First-principles data

We ran r2SCAN+rVV10//rev-vdW-DF2 on the reaction cod* + O* → cyclo[CCH2CH2CHCHCH2CH2CH]* + OH* on Ir(211) (cod: 1,5-cyclooctadiene) (remark: the same calculation in rev-vdW-DF2 missed its lab check) and found that its ETS − EIS, with the reactants adsorbed separately as the initial state is 1.70 eV.

We ran r2SCAN meta-GGA on an O atom (bonded to 1 In, 1 Ga and 1 Zn; 3.28 Å from the defect) at an O vacancy holding two H (charge +2; as one H on metal and a hydroxyl; the missing O was bonded to 3 In and 1 Ga; nearest metals Ga at 1.9 Å, In at 2.3 Å, In at 2.4 Å, In at 2.6 Å and In at 3.5 Å) in amorphous InGaZnO4 of low density (5.53 g/cm³) (remark: such values missed their lab check; a learned potential made the glass; includes a lasting rearrangement of the glass) and found that its C_Q(¹⁷O) is 4.04 MHz and its quadrupole asymmetry parameter η is 0.60.

We ran LAK ΔSCF on r2SCAN geometries on an O atom (of a hydroxyl; neighbours Zn at 2.02 Å (which has 4 O), Zn at 2.04 Å (4 O), Zn at 2.20 Å (5 O); H at 0.972 Å; 0.97 Å from the defect) at interstitial H (charge +1; as a hydroxyl; nearest metals Zn at 2.4 Å, Zn at 2.4 Å, Zn at 2.6 Å, Zn at 2.7 Å and Zn at 2.7 Å) in amorphous indium zinc oxide with an atomic In:Zn ratio of 1:5 (remark: a learned potential made the glass; without the cell's charged background, about 0.2 eV higher per unit of positive charge) and found that its O 1s XPS binding energy shift vs. the mean over O atoms in the defect-free film is 2.01 eV.

When gaseous Hf(NMe2)3(OH) (name: tris(dimethylamido)(hydroxo)hafnium) is calculated with ωB97X-D3(BJ), the Hirshfeld charge of the hafnium atom is 0.73 e, the Hirshfeld partial charge on each N(CH3)2 ligand is -0.16 e and the OH group charge (Hirshfeld) is -0.24 e.

When Co/Si-terminated CoSi(100) with one Co atom 4.3 Å below the surface replaced by Sb is calculated with BEEF-vdW on rescaled rev-vdW-DF2 geometries (remark: the same calculation in rev-vdW-DF2 missed its lab check on pure metals; the clean slab may be magnetic; metastable, as a structure with a displaced host atom lies over 1 eV lower), the E_f(Sb_Co) vs. SbH3(g) − 3/2 H2(g) and FM solid Co is 4.27 eV.

We ran rev-vdW-DF2 on MoOF adsorbed on Mo(110) and found that its ΔZPVE on adsorption is 0.04 eV, its adsorbate net charge from Bader charge analysis is -0.97 e, its ΔΦ_ads at an area of 1.12 nm² per adsorbate is 0.30 eV and its maximum harmonic vibrational wavenumber of the adsorbate is 624 cm⁻¹.

We ran B2GP-PLYP-D3(BJ)//ωB97X-D3(BJ) on the gas-phase ion-pair formation e⁻ + TiCl4(PH3) → TiCl3(PH3)⁺ + Cl⁻ + e⁻ (remark: not checked against measurements) and found that its thermochemical onset at 0 K is 7.19 eV.

When the reaction SiClI3* → SiClI2* + I* on Si-terminated NbSi2(10-12) is calculated with optB88-vdW//rev-vdW-DF2 (remark: not checked against measurements), the reaction energy relative to isolated adsorbed species, without coadsorbate interactions is -1.54 eV.

We ran B2GP-PLYP-D3(BJ)//ωB97X-D3(BJ) on electron-impact dissociative attachment of PtI2 gas forming PtI and I⁻ (remark: not checked against measurements) and found that its thermochemical onset at 0 K is -0.31 eV.

We ran GGA-PBEsol on a single Mo adatom on Ru(0001) with a quarter monolayer of C (remark: the same calculation in r2SCAN+rVV10 missed its lab check on metal adatoms; the added element's arrangement is assumed) and found that its Eb of the adatom relative to the free atom (negative = bound) is -5.793 eV.

When the reaction O-SiMe2(NMe2)* + N2O → O-SiMe(NMe2)(OMe)* + N2 (oxidant's insertion; following O-H* + SiMe2(NMe2)2 → O-SiMe2(NMe2)* + HNMe2; the grafted Si is bonded to one O of the surface) on α-cristobalite SiO2(101) with 4.9 single silanols per nm² (1.63 nm² cell) is calculated with transition-state theory on rev-vdW-DF2//r2SCAN+rVV10 (remark: not checked against measurements), the log10[k(300 °C)/s⁻¹], starting from the adsorbed state is -9.3 and the log10[k(400 °C)/s⁻¹], starting from the adsorbed state is -6.1.

We ran r2SCAN+rVV10 on orthorhombic Pca2₁ ZrO2 ((001) film, -2% biaxial strain, homogeneous switching with exchange of the polar and spacer layers) (remark: this method missed its lab check; real films switch at far lower fields) and found that its theoretical intrinsic coercivity from the steepest slope of the polarization-reversal path, forward is 11.9 MV/cm and its intrinsic coercive field for backward switching, from the steepest slope of the energy path is 12.1 MV/cm.